DFT results

When InPS₂ (P6̄m2) is calculated with PET-MAD-S 1.6 (machine-learned potential) (remark: without LO-TO splitting), the maximum zone-center phonon frequency (no LO-TO splitting) is 408 cm⁻¹.
We ran SevenNet-l3i5 (machine-learned potential) on K₆TaNbO₁₆ (C2) and found that its V/N is 16.1 Å3/atom.